First-principles data

reaction Cu(hfac)(vtms)(g) + 2 Al(CH3CH(CH2)CH3)3(g) → CuAl2(s) + vtms(g) + 3/5 CF2CCHCCF(g) + 11/10 CH3CH(CH3)CH3(g) + 49/10 CH3C(CH2)CH3(g) + 2 CO(g) + 21/5 HF(g), hfac: hexafluoroacetylacetonate, vtms: vinyltrimethylsilane, SiC5H12 by ωB97M-V with measured sublimation enthalpies and rev-vdW-DF2's formation energy of the solid (remark: this method missed its lab check) => reaction enthalpy at 298 K 4.81 eV
indium zinc oxide (amorphous, 1 In per 2 Zn), O atom (of a hydroxyl; neighbours Zn at 1.99 Å (which has 4 O), Zn at 2.00 Å (4 O), Zn at 2.15 Å (4 O); H at 0.987 Å; 0.99 Å from the defect) at interstitial H (charge +1; as a hydroxyl; nearest metals Zn at 2.3 Å, Zn at 2.5 Å, Zn at 2.5 Å, In at 2.6 Å and Zn at 2.7 Å) by HSE06 ΔSCF on r2SCAN geometries (remark: a learned potential made the glass; without the cell's charged background, about 0.2 eV higher per unit of positive charge) => core-level O 1s binding-energy shift (relative to its element's mean in the defect-free film) 1.13 eV
amorphous InGaZnO4 with a low mass density of 5.24 g cm⁻³, Zn atom (bonded to 3 O; 2.48 Å from the defect) at interstitial H (charge +1; as a hydroxyl; nearest metals Zn at 2.5 Å, Zn at 2.6 Å, Ga at 3.3 Å, Zn at 3.4 Å and In at 3.4 Å) by r2SCAN (remark: not checked against measurements; a learned potential made the glass; includes a lasting rearrangement of the glass; without the cell's charged background, about 0.2 eV higher per unit of positive charge; with the core hole its sign may differ) => initial-state Zn 1s binding-energy shift (relative to its element's mean in the defect-free film) 0.04 eV, initial-state Zn 1s binding-energy shift (relative to the same atom without the defect) -0.16 eV
Be-Sn codoped zincblende GaN with 12.5% and 12.5% of the cations replaced, respectively, zero stress, one Ga36Be6Sn6N48 special quasirandom structure (SQS) by r2SCAN+rVV10 => effective coordination number of N 3.9, mean bond length of N 1.937 Å
BP [F-43m], cleavage on the (111) plane, cut between atomic planes 1.96 Å apart, with B outermost on one side and P on the other by r2SCAN+rVV10 on r2SCAN geometries (remark: not checked against measurements; may depend on the slab's thickness) => relaxed work of separation (both faces together, in the 1×1 cell) 5.42 J/m², rigid work of separation (both faces together, unrelaxed) 6.09 J/m²
cubic TaC [Fm-3m, No. 225], free-standing 0.43 nm diameter [111] nanowire, Ta5C5 per period, 10 atoms in total by RPBE on rescaled r2SCAN geometries (remark: partly reconstructed from the ideal cut; run without spin, though it may be magnetic) => density of states at the Fermi level 0.320 states/(eV atom)
gaseous WSCl4, name: tetrachlorosulfidotungsten by G0W0@ωB97X-D3(BJ)//ωB97X-D3(BJ) (remark: not checked against measurements) => binding energy of occupied level 13 (counted from the highest, with levels of like energy grouped) 25.7 eV
Rh(111) (clean surface), Cl atom (bonded to W) of intact adsorbed WOCl4, coverage = 1.01/nm2 by r2SCAN ΔSCF on r2SCAN+rVV10 geometries (remark: not checked against measurements; partly dissociated, with a bond stretched by over 18%; at best metastable, as a reacted form is lower) => initial-state part of the Cl 2p3/2 shift (relative to Cl bonded to W in gaseous WOCl4, after adding the adsorbate-free surface's work function) -0.87 eV
baddeleyite (ZrO2), Si-Sr pair (Si_Zr–Sr_Zr), lowest-energy configuration for each charge state by HSE06 (remark: not checked against measurements) => change in formation energy at a hydrostatic volume change of -1.5% (charge -2, Fermi level at the valence band top) 367 meV, change in formation energy at a hydrostatic volume change of +1.5% (charge -2, Fermi level at the valence band top) -323 meV, change in formation energy at -2% biaxial strain in the (001) plane (charge -2, Fermi level at the valence band top) 205 meV, change in formation energy at +2% biaxial strain in the (001) plane (charge -2, Fermi level at the valence band top) -394 meV, change in formation energy at -1% strain under uniaxial stress along [100] (charge -2, Fermi level at the valence band top) 133 meV, change in formation energy at +1% strain under uniaxial stress along [100] (charge -2, Fermi level at the valence band top) -130 meV
gallium zinc oxide (amorphous, 1 Ga per 2 Zn), O atom (neighbours Ga at 1.84 Å (which has 4 O), Zn at 1.88 Å (4 O), Zn at 1.90 Å (4 O)), no defects, quench #5, broadening = 1 eV, energy calibrated to expt. ZnO peak by r2SCAN with half a core hole (remark: not checked against measurements; a learned potential made the glass) => peak cross-section of the O K-edge absorption (1st of 4 peaks) 1.11 Mb, peak cross-section of the O K-edge absorption (2nd of 4 peaks) 1.34 Mb, peak cross-section of the O K-edge absorption (3rd of 4 peaks) 0.67 Mb, peak cross-section of the O K-edge absorption (4th of 4 peaks) 0.51 Mb
Si(100)-(2×1), with one H on each dimer atom, C atom (in C4H12N2Sb; bonded to 3 H and N; one of 4 alike) of the adsorbed product of the step Si-H* + Sb(NMe2)3 → Si-Sb(NMe2)2* + HNMe2, coverage 0.85 per nm² by HSE06 ΔSCF on r2SCAN+rVV10 geometries (remark: not checked against measurements; the product may have lower forms; less sure, as electrons probably drifted into a level that the hole pulls down) => core-level C 1s binding-energy shift (relative to C bonded to 3 H and N in gaseous Sb(NMe2)3) -0.98 eV
HCOOH(ads) → HCO(ads) + OH(ads) on Ir(100) by RPBE//rev-vdW-DF2 (remark: not checked against measurements) => reaction energy (each species adsorbed separately) -0.32 eV
ordered Hf0.5Zr0.5O2 [Pc, No. 7], N-Sr pair (N_O–Sr_Hf), atomically ordered alloy, global-minimum geometry for each charge state q by r2SCAN (remark: the supercell may bias an open shell's anisotropy; not checked against measurements) => lowest principal value of the elastic dipole (positive if it expands the crystal) (charge 0) 17.6 eV, middle principal value of the elastic dipole (positive if it expands the crystal) (charge 0) 21.5 eV, highest principal value of the elastic dipole (positive if it expands the crystal) (charge 0) 27.5 eV
2L GaS in the parallel AbbA BccB structure, P = 4 GPa along the layer normal, ABC notation starting at the bottom, uppercase for anion sites by rev-vdW-DF2 with spin-orbit coupling (remark: not checked against measurements) => mean electrostatic potential at the upper layer's atoms minus the lower's -36.7 mV
transition state in the aqueous cleavage of the Si-F bond of Si(SiH3)3-F (a cluster model of silicon after a halogen's etch) by acid hydrolysis with H3O⁺, 6 further explicit waters, etchant at 1 mol/L, direct path with no adduct; at this point: Si-O forms, Si-F breaks and 2 H transfers by ωB97M-V/SMD//B3LYP-D4 => Si-F Wiberg bond order (bond to the leaving group) 0.27, intrinsic atomic orbital charge on the central Si 0.51 e, intrinsic atomic orbital charge on the leaving F -0.64 e, Si-O Wiberg bond order (forming bond) 0.48
hydroxylated anatase TiO2(001), OH_t density = 4.7 nm⁻² (t = terminal), reaction O-H* + GaMe3 → O-GaMe2* + CH4 (first ligand exchange), 1.28 nm² supercell by r2SCAN+rVV10 (remark: this method missed its lab check on barriers) => activation barrier (from the adsorbed state) 0.49 eV, transition-state energy (relative to the separated reactants) -0.45 eV, reverse barrier (from the adsorbed products) 1.35 eV